First-principles data

When electron carriers in maricite-type AgMgVO4 is calculated with HSE06+SOC, the Seebeck coefficient at 900 K (doping 1e+18 per cm³) is -786 μV/K, the Seebeck coefficient at 900 K (doping 1e+19 per cm³) is -588 μV/K, the Seebeck coefficient at 900 K (doping 1e+20 per cm³) is -392 μV/K and the Seebeck coefficient at 900 K (doping 1e+21 per cm³) is -212 μV/K.
When electron carriers in monoclinic ordered Ta0.25Nb0.75VO5 (space group Pm, #6) is calculated with r2SCAN+SOC, the Seebeck coefficient at 900 K (doping 1e+18 per cm³) is -673 μV/K, the Seebeck coefficient at 900 K (doping 1e+19 per cm³) is -475 μV/K, the Seebeck coefficient at 900 K (doping 1e+20 per cm³) is -282 μV/K and the Seebeck coefficient at 900 K (doping 1e+21 per cm³) is -114 μV/K.
When electron carriers in rhombohedral ordered CdSe0.2S0.8 (space group R3m, #160) is calculated with r2SCAN+SOC, the Seebeck coefficient at 900 K (doping 1e+18 per cm³) is -398 μV/K, the Seebeck coefficient at 900 K (doping 1e+19 per cm³) is -211 μV/K and the Seebeck coefficient at 900 K (doping 1e+20 per cm³) is -75 μV/K.
We ran HSE06+SOC on electron carriers in chalcopyrite MgSnAs2 (space group I-42d, #122) and found that its Seebeck coefficient at 900 K (doping 1e+18 per cm³) is -360 μV/K, its Seebeck coefficient at 900 K (doping 1e+19 per cm³) is -183 μV/K and its Seebeck coefficient at 900 K (doping 1e+20 per cm³) is -116 μV/K.
When electron carriers in monoclinic BaPd(SO4)2 (space group C2/m, #12) is calculated with HSE06+SOC, the Seebeck coefficient at 900 K (doping 1e+18 per cm³) is -778 μV/K, the Seebeck coefficient at 900 K (doping 1e+19 per cm³) is -580 μV/K, the Seebeck coefficient at 900 K (doping 1e+20 per cm³) is -381 μV/K and the Seebeck coefficient at 900 K (doping 1e+21 per cm³) is -175 μV/K.
When electrons in parakeldyshite (Na2ZrSi2O7) (space group P-1) is calculated with HSE06+SOC, the Seebeck coefficient at 900 K (doping 1e+18 per cm³) is -626 μV/K, the Seebeck coefficient at 900 K (doping 1e+19 per cm³) is -429 μV/K, the Seebeck coefficient at 900 K (doping 1e+20 per cm³) is -239 μV/K and the Seebeck coefficient at 900 K (doping 1e+21 per cm³) is -88 μV/K.
We ran HSE06+SOC on electron carriers in monoclinic YHfF7 (space group P2_1, #4) and found that its Seebeck coefficient at 900 K (doping 1e+18 per cm³) is -755 μV/K, its Seebeck coefficient at 900 K (doping 1e+19 per cm³) is -557 μV/K, its Seebeck coefficient at 900 K (doping 1e+20 per cm³) is -359 μV/K and its Seebeck coefficient at 900 K (doping 1e+21 per cm³) is -166 μV/K.
We ran HSE06 hybrid DFT on electrons in Na3SmBr6 (space group R-3) and found that its Seebeck coefficient at 900 K (doping 1e+18 per cm³) is -814 μV/K, its Seebeck coefficient at 900 K (doping 1e+19 per cm³) is -616 μV/K, its Seebeck coefficient at 900 K (doping 1e+20 per cm³) is -417 μV/K and its Seebeck coefficient at 900 K (doping 1e+21 per cm³) is -217 μV/K.
When electron carriers in monoclinic ordered AgInTe1.5Se0.5 (space group C2, #5) is calculated with HSE06+SOC, the Seebeck coefficient at 900 K (doping 1e+18 per cm³) is -336 μV/K and the Seebeck coefficient at 900 K (doping 1e+19 per cm³) is -164 μV/K.
When electron carriers in monoclinic CaNbF7 (space group P2_1/m, #11) is calculated with r2SCAN+SOC (remark: The electrons are so heavy that they may hop rather than move in bands, which the calculation assumes), the Seebeck coefficient at 900 K (doping 1e+18 per cm³) is -876 μV/K, the Seebeck coefficient at 900 K (doping 1e+19 per cm³) is -678 μV/K, the Seebeck coefficient at 900 K (doping 1e+20 per cm³) is -479 μV/K and the Seebeck coefficient at 900 K (doping 1e+21 per cm³) is -280 μV/K.
We ran HSE06+SOC on holes in Ba2PbUO6 (space group Fm-3m) and found that its Seebeck coefficient at 900 K (doping 1e+18 per cm³) is 811 μV/K, its Seebeck coefficient at 900 K (doping 1e+19 per cm³) is 613 μV/K, its Seebeck coefficient at 900 K (doping 1e+20 per cm³) is 414 μV/K and its Seebeck coefficient at 900 K (doping 1e+21 per cm³) is 215 μV/K.
We ran HSE06+SOC on holes in monoclinic La2HfO5 (space group C2/c, #15) and found that its Seebeck coefficient at 900 K (doping 1e+18 per cm³) is 825 μV/K, its Seebeck coefficient at 900 K (doping 1e+19 per cm³) is 627 μV/K, its Seebeck coefficient at 900 K (doping 1e+20 per cm³) is 428 μV/K and its Seebeck coefficient at 900 K (doping 1e+21 per cm³) is 230 μV/K.
We ran r2SCAN+SOC on electron carriers in tetragonal LaInOSe2 (space group P4/nmm, #129) (remark: The undoped crystal's own electrons and holes change the coefficient by 10 μV/K or more up to 10¹⁸ per cm³ at 900 K, and the second set's often at heavier doping and lower temperature too. Those values hang on the gap, and on giving electrons and holes the same relaxation time. r2SCAN usually makes a gap too narrow. HSE06 gives these bands a gap of 1.59 eV) and found that its Seebeck coefficient at 900 K (doping 1e+18 per cm³) is -618 μV/K, its Seebeck coefficient at 900 K (doping 1e+19 per cm³) is -476 μV/K, its Seebeck coefficient at 900 K (doping 1e+20 per cm³) is -286 μV/K and its Seebeck coefficient at 900 K (doping 1e+21 per cm³) is -144 μV/K.
We ran r2SCAN+SOC on electron carriers in α-Be3N2 and found that its Seebeck coefficient at 900 K (doping 1e+18 per cm³) is -584 μV/K, its Seebeck coefficient at 900 K (doping 1e+19 per cm³) is -387 μV/K, its Seebeck coefficient at 900 K (doping 1e+20 per cm³) is -202 μV/K and its Seebeck coefficient at 900 K (doping 1e+21 per cm³) is -71 μV/K.
We ran r2SCAN+SOC on electron carriers in zircon-type SmAsO4 and found that its Seebeck coefficient at 900 K (doping 1e+18 per cm³) is -543 μV/K, its Seebeck coefficient at 900 K (doping 1e+19 per cm³) is -347 μV/K and its Seebeck coefficient at 900 K (doping 1e+20 per cm³) is -166 μV/K.
When electron carriers in cubic Ba2TbSbO6 (space group Fm-3m, #225) is calculated with HSE06 hybrid DFT, the Seebeck coefficient at 900 K (doping 1e+18 per cm³) is -528 μV/K, the Seebeck coefficient at 900 K (doping 1e+19 per cm³) is -333 μV/K and the Seebeck coefficient at 900 K (doping 1e+20 per cm³) is -168 μV/K.